When the band of the O-H stretch of weakly hydrogen-bonded OH bonded to Si (the lower in wavenumber of 2 such; one mode per cell) at the reacting site after the step O-H* + MoOCl4 → O-MoOCl3* + HCl on α-cristobalite SiO2(101) with 4.9 single silanols per nm² (1.6 nm² cell) is calculated with r²SCAN+rVV10 (remark: not checked against measurements; the product may have lower forms), the infrared intensity (per cell, field normal to the surface) is 130 km/mol.
When the band of the N-C stretch of CH3 bonded to N (mixed with the C-C stretch of CH3 bonded to C; 2 modes per cell) at the reacting site after the step Si-H* + Hf(NEtMe)4 → Si-Hf(NEtMe)3* + HNEtMe on H-passivated Si(100)-2×1 surface made up of H–Si–Si–H dimers (1.2 nm² cell) is calculated with PBEsol (remark: not checked against measurements; the product may have lower forms), the infrared intensity (per cell, field normal to the surface) is 8.5 km/mol.